Simulation summary

Calculations on Ga7 Hg4 In1 O16 [No. 26] with r2SCAN+rVV10 yield a shear modulus μ of 55 GPa and a Young's modulus of 142 GPa.
With DFT-r2SCAN, we obtain for Al1 Hf1 Ni1 [No. 189] a shear modulus μ of 79 GPa and a Young's modulus of 203 GPa.
With DFT-r2SCAN, we obtain for Ga3 Lu2 N3 Zr4 [No. 63] a shear modulus μ of 84 GPa and a Young's modulus of 209 GPa.
Calculations on Sc6Zn2N [Fm-3m] with DFT-r2SCAN yield a shear modulus μ of 61 GPa and a Young's modulus of 146 GPa.
Calculations on Ac1 Co1 Si1 [No. 198] with DFT-r2SCAN yield a shear modulus μ of 35 GPa and a Young's modulus of 94 GPa.
Calculations on C1 Sc1 Si1 Tc2 [No. 63] with DFT-r2SCAN yield a shear modulus μ of 77 GPa and a Young's modulus of 203 GPa.
Calculations on Nd2PtSi3 [Fmmm] with DFT-PBEsol yield a shear modulus μ of 73 GPa and a Young's modulus of 179 GPa.
Calculations on Cl1 F1 In2 [No. 26] with r2SCAN+rVV10 yield a shear modulus μ of 9 GPa and a Young's modulus of 22 GPa.
With DFT-r2SCAN, we obtain for In1 Pt5 Te2 [No. 139] a shear modulus μ of 33 GPa and a Young's modulus of 79 GPa.
With DFT-r2SCAN, we obtain for P1 Ti3 [No. 82] a shear modulus μ of 91 GPa and a Young's modulus of 228 GPa.
With DFT-r2SCAN, we obtain for Bi1 La1 O12 Ta2 Y2 [No. 13] a shear modulus μ of 63 GPa and a Young's modulus of 166 GPa.
Calculations on Al1 Ta1 V2 [No. 225] with DFT-r2SCAN yield a shear modulus μ of 92 GPa and a Young's modulus of 230 GPa.